Simulation summary

Formula	Space group	Case	Functional	Remark	Result
LaMoO4	C2/c	(010) surface, 5.7 Å film	DFT-PBEsol	-	highest spin magnetic moment among all atomic sites 0.412 Bohr magnetons
IrW₃Ta₄	Pmmm	Ti_{Ta} center (next to 2 Ir and 6 W), 1 of 16 replaced	DFT-HSE06	-	substitutional energy 0.1 eV
NiCo₅Fe₂	I4/mmm	neutral Ni_{Co} center (next to 8 Co and 4 Fe), 32-site supercell	TM	-	D(E) averaged from about 0.4 eV below to about 0.4 eV above EF 0.866 states/eV per atom; electron spin polarization in an energy window around EF -60.05 %; cell spin magnetic moment 56.46 Bohr magnetons; highest spin magnetic moment among all atomic sites 2.711 Bohr magnetons
CaMg3	P63/mmc	(10-11) surface, 7.9 Å film	DFT-r2SCAN	-	workfunction 3.5 eV
Ti6WO12	R-3	(10-11) surface, 11.3 Å film	HSE12	-	valence band maximum below the vacuum level 4.4 eV
La3Pd3Ge	Imm2	(010) surface, 10.8 Å film	SevenNet-l3i5 (machine-learned potential)	-	surface energy per unit area 0.8 J m⁻²
HfV2MoO6	R3	Ta substituting for V (site 1 of 2), 1 in 8	vdW-DF-C09	doubtful: it includes the strain energy of another functional's geometry	substitutional energy 1.2 eV
AgCo₂(101̄0) slab	P3̄m1	film 9.1 angstroms in thickness	DFT-r2SCAN	-	mean nearest-neighbor separation 2.465 Å; slab thickness d between the centres of the outermost atoms 8.377 Å; minimum atomic pair distance r_min 2.362 Å
TlCaSbCl₆	P312	neutral Krᵢ center, 27-atom cell, μi = μi(pure element)	MACE-MPA-0 (machine-learned potential)	-	formation energy 1.0 eV
BiGaPt₂Zr₂(110) slab	I4̄2d	film 8.9 angstroms in thickness	DFT (LDA)	doubtful: it includes the strain energy of another functional's geometry	surface energy per unit area 1.8 J m⁻²
Mo2Cr	P-3m1	(0001) surface, 13.2 Å film	SOGGA	-	workfunction 3.9 eV
Zr5Sb3	P63/mcm	neutral Sb-on-Zr antisite (8-fold site), 48-atom cell	AM05	-	D(E) averaged from about 0.4 eV below to about 0.4 eV above EF 0.835 states/eV per atom